formula  space group  functional  remark  result  experiment
TbScGe  I4/mmm  DFT (r2SCAN)  -  shear modulus μ 53 GPa; Young's modulus (Y) 129 GPa  -
GaPd5P(001)  P4/mmm  DFT (r2SCAN)  -  γ_surf 1.4 J/m²  -
Al2InP3(010)  Cc  DFT (r2SCAN)  -  ionisation energy 5.8 eV  -
Ca8HfTi7Te8O48  P312  HSEsol  -  ΔEf -2.4 eV per atom  -
rock-salt PbTe  Fm-3m  DFT (r2SCAN)  -  optical dielectric constant calculated with r2SCAN 23.46  electronic permittivity 32.8
InAsTe3  P2_1/m  r²SCAN+rVV10  -  ΔEf -0.2 eV per atom  -
Ni7B3  P63mc  DFT (r2SCAN)  -  cell volume per atom 9 Å³/atom  -
VBO4  I-4  DFT (r2SCAN)  -  optical dielectric constant calculated with r2SCAN 3.43  -
SnHfRh2(112)  I4/mmm  the study of adsorption in HSE06 (starting from r²SCAN's structures)  -  hybrid-DFT (HSE06) adsorption energy for *Cl -1.77 eV; HSE06 adsorption energy of CO -1.39 eV; difference in adsorption energy (Cl minus CO) at the HSE06 level -0.39 eV  -
PtIr2Mo2B5(010)  Imm2  RPA, on RPBE's structures  -  ΔE_ads of CO at the RPA level -1.86 eV  -
AgCuCdSiTe4  I-4  hybrid DFT (HSE06)  -  cell volume per atom 30 Å³/atom  -
Ga2Ir3Y(20-21)  P6/mmm  DFT (r2SCAN)  on (20−21), with the saddle 0.88 eV below the gas  kinetic barrier to dissociative adsorption of H2O gas with the r2SCAN meta-GGA 0.00 eV  -